α-cristobalite SiO2(101) surface with 4.9 single silanol groups per nm², band of the skeletal bend at CH bonded to two C and O (mixed with the rock of CH3 bonded to C; skeletal bend at Hf bonded to two Cl and three O; 2 modes per cell) at the reacting site after the step O-HfCl3* + iPrOH → O-HfCl2(OiPr)* + HCl (earlier: HfCl4 binds at O-H and loses Cl as HCl), 1.6 nm² cell; r2SCAN+rVV10 (remark: such values missed their lab check in r2SCAN+rVV10; the product may have lower forms); harmonic band position averaged over modes with intensities as weights: 458 cm⁻¹; ν̃_harm with H replaced by ²H: 414 cm⁻¹
3C-SiC in F-43m, vacancy of C next to interstitial H, 3C polytype, charge +1, Cs but nearly C2v symmetry, local vibrational mode: the highest of 2, mainly a stretch of Si-H; r2SCAN meta-GGA (remark: rough, as the stretch pulls hard on its neighbours); harmonic frequency: 1516 cm⁻¹; harmonic vibrational frequency (90-site supercell, single k-point): 1505 cm⁻¹; ω_harm (defect H → D): 1114 cm⁻¹
amorphous InGaZnO4 with a surface OH density of 6.9 nm⁻², band of the bend of OH bonded to Ga and In (mixed with the Hf-O stretch of OH bonded to Hf and In; the lower in wavenumber of 2 such; one mode per cell) at the reacting site before the step O-H* + O-HfCl3* → (O)2HfCl2* + HCl (earlier: HfCl4 binds at O-H and loses Cl as HCl), 1.2 nm² cell; r2SCAN+rVV10 (remark: such values missed their lab check in r2SCAN+rVV10; one small patch, and a learned potential made the glass); harmonic vibrational frequency: 578 cm⁻¹
α-germanium, F_i–Si_Ge pair, at the measured lattice, charge +1, C1 symmetry, local vibrational mode: the 3rd highest of 4, an asymmetric Ge-Si-Ge stretch; r2SCAN meta-GGA; harmonic frequency: 412 cm⁻¹; harmonic vibrational frequency (64-site supercell, single k-point): 407 cm⁻¹; harmonic frequency with the defect's ²⁸Si replaced by ³⁰Si: 401 cm⁻¹
hydroxylated (-111)-oriented monoclinic HfO2 surface with 2.3 × 10¹⁴ terminal and 2.3 × 10¹⁴ bridging OH per cm², band of the Hf-O stretch of OH bonded to two Hf (mixed with the antisymmetric Hf-O stretch of O bonded to three Hf and Mo; one mode per cell) at the reacting site after the step O-H* + MoF6 → O-MoF5* + HF, 1.3 nm² cell; r2SCAN+rVV10 (remark: such values missed their lab check in r2SCAN+rVV10; other bonds also changed, which the equation doesn't show; the product may have lower forms; less sure, as it couples to atoms that were held); harmonic vibrational frequency: 582 cm⁻¹
cubic Y2O3 in Ia-3, Al on Y's site next to Hf on Y's site, charge +1, C1 symmetry, local vibrational mode: the highest of 2 found about its light atoms, mainly a stretch of O-Al; r2SCAN meta-GGA (remark: its lab check passed, but had no case like this; the structure may be metastable in r2SCAN); harmonic frequency: 678 cm⁻¹
β-Si3N4(0001) functionalized with NH2 at 6.0/nm² and NH at 6.0/nm², band of the Si-N stretch of NH2 bonded to Si (2 modes per cell) at the reacting site before the step N-H* + SiMe3Cl → N-SiMe2Cl* + CH4, 1.5 nm² cell; rev-vdW-DF2 (remark: such values missed their lab check in r2SCAN+rVV10); harmonic band position averaged over modes with intensities as weights: 811 cm⁻¹
molybdenite (moly disulfide) in P63/mmc, #194, H_i–F_S pair, 2H polytype, at the measured lattice, charge -1, Cs symmetry, local vibrational mode: the 3rd highest of 4; RPBE; harmonic frequency: 804 cm⁻¹
zinc-blende ZnS, P_S, charge +3, C1 symmetry, local vibrational mode: the 2nd highest of 4 found about its light atoms, mainly a stretch of S-P; RPBE at r2SCAN's lattice (remark: the defect has a further local mode, which wasn't calculated; the cell may be too small); harmonic vibrational frequency (64-site supercell, single k-point): 402 cm⁻¹
Mo(110)-(2×1)-O surface, 0.5 ML O in threefold hollows, gain peak (mostly the up-and-down vibration of H bonded to three Mo) in the infrared difference spectrum (after less before, reacting groups only, field normal to the surface, 20 cm-1 line width) of the step NH3 → NH2* + H* (NH3 dissociates at a bond to H), 1.1 nm² cell; r2SCAN+rVV10 (remark: such values missed their lab check in r2SCAN+rVV10; the product may have lower forms); harmonic vibrational frequency: 1348 cm⁻¹
O/Ru(0001) at θ = 1/4 ML, hcp hollow sites, (2×2), band of the C-H stretch of CH3 bonded to C (the higher in wavenumber of 2 such; one mode per cell) at the reacting site after the step ZnEt2 → ZnEt* + Et*, 1.0 nm² cell; r2SCAN+rVV10 (remark: such values missed their lab check in r2SCAN+rVV10; the product may have lower forms); harmonic vibrational frequency: 3010 cm⁻¹; band position with Morse anharmonic correction: 2878 cm⁻¹; ν̃_harm with H replaced by ²H: 2194 cm⁻¹
dimerized Si(100) slab (2×1 reconstruction, one terminal H per dimer atom), band of the bend of CH bonded to two C and Hf (mixed with the C-C stretch of CH bonded to two C and Hf; the 4th highest in wavenumber of 6 such; 2 modes per cell) at the reacting site after the step Si-H* + Hf(MeCp)2Me(OMe) → Si-Hf(MeCp)2(OMe)* + CH4, 1.2 nm² cell; rev-vdW-DF2 (remark: the product may have lower forms); harmonic band position averaged over modes with intensities as weights: 927 cm⁻¹
Ir(111), with a quarter layer of O in fcc hollows (2×2), band of the twist of CH2 bonded to C and Ir (mixed with the bend of CH bonded to two C and Pt; one mode per cell) at the reacting site after the step Pt(MeCp)Me3 → C9H15Pt* + H* (Pt(MeCp)Me3 dissociates at a C-H bond of the ring's methyl), 1.0 nm² cell; DFT (PBEsol) (remark: such values missed their lab check in r2SCAN+rVV10; the product may have lower forms); harmonic vibrational frequency: 1029 cm⁻¹
2H-WS2 in P63/mmc, C on S's site next to C on S's site, 2H polytype, at the measured lattice, charge 0, D3h symmetry, local vibrational mode: the highest of 5, shared by the defect's C and C, 2-fold degenerate; r2SCAN meta-GGA; harmonic frequency: 725 cm⁻¹; harmonic frequency from the reduced set of displacements used to compare functionals: 727 cm⁻¹; harmonic LVM frequency ω of the doubly ¹³C-labeled defect (both ¹²C replaced): 698 cm⁻¹
wurtzite zinc monoxide in P63mc, #186, Al_Zn–Ag_Zn pair, charge +1, C1 symmetry, local vibrational mode: the 3rd highest of 8; RPBE at r2SCAN's lattice (remark: its lab check passed, but had no case like this); harmonic frequency: 679 cm⁻¹
zinc-blende AlAs in F-43m, O on As's site, charge +1, C3v symmetry, local vibrational mode: the 2nd highest of 5; PBEsol at r2SCAN's lattice (remark: the structure may be metastable in r2SCAN; may lie within the host's longitudinal optical band); harmonic vibrational frequency (64-site supercell, single k-point): 405 cm⁻¹
wurtzite GaN in P63mc, Be on Ga's site next to Be on Ga's site, charge -1, Cs symmetry, local vibrational mode: the highest of 9; HSE06 at r2SCAN's lattice (remark: may lie within the host's longitudinal optical band); harmonic frequency: 793 cm⁻¹
clean Rh(111) surface, band of the symmetric Rh-F stretch of F bonded to three Rh (one mode per cell) at the reacting site before the step F* + BF2* → BF3 (earlier: BF3 dissociates at its bond to F), 1.0 nm² cell; DFT (PBEsol) (remark: such values missed their lab check in r2SCAN+rVV10); harmonic vibrational frequency: 363 cm⁻¹
clean Ag(111) surface, band of the symmetric Si-C stretch of CH3 bonded to Si (one mode per cell) at the reacting site after the step SiMe3(NMe2) → SiMe3* + NMe2*, 1.2 nm² cell; DFT (PBEsol) (remark: such values missed their lab check in r2SCAN+rVV10; the product may have lower forms); harmonic vibrational frequency: 597 cm⁻¹
hydroxyl-covered monoclinic ZrO2(001) with 7.5 bridged OH groups per nm², band of the O-H stretch of weakly hydrogen-bonded OH bonded to two Zr (2 modes per cell) at the reacting site after the step O-H* + HfCl4 → O-HfCl3* + HCl, 1.1 nm² cell; DFT (PBEsol) (remark: such values missed their lab check in r2SCAN+rVV10; the product may have lower forms); harmonic band position averaged over modes with intensities as weights: 3578 cm⁻¹
bare MgO(100) surface with no adsorbates, band of the symmetric C-H stretch of CH3 bonded to Mg and Si (one mode per cell) at the reacting site after the step SiMe3(NMe2) → SiMe3* + NMe2*, 1.4 nm² cell; HSE06-D3(BJ) (remark: such values missed their lab check in r2SCAN+rVV10; the product may have lower forms); harmonic vibrational frequency: 3031 cm⁻¹
zinc-blende cadmium(II) telluride, V_Te–P_Te pair, charge +1, Cs symmetry, local vibrational mode: the 2nd highest of 4 found about its light atoms; PBEsol at r2SCAN's lattice; harmonic vibrational frequency (64-site supercell, single k-point): 300 cm⁻¹
Si0.5Ge0.5(100) bearing OH at the Si end and H at the Ge end of each dimer, zigzagging along the dimer row, loss peak (mostly the Ge-H stretch of GeH bonded to Ge and two Si) in the infrared difference spectrum (after less before, reacting groups only, field normal to the surface, 20 cm-1 line width) of the step O-H* + Hf(NMe2)4 → O-Hf(NMe2)3* + HNMe2, 1.2 nm² cell; r2SCAN+rVV10 (remark: one random arrangement of the alloy; the product may have lower forms); harmonic vibrational frequency: 2036 cm⁻¹
AlN(10-10), with one NH2 on each top Al and one H on each top N, band of the Al-N stretch of NH2 bonded to Al (one mode per cell), 0.9 nm² cell; DFT (PBEsol); harmonic vibrational frequency: 747 cm⁻¹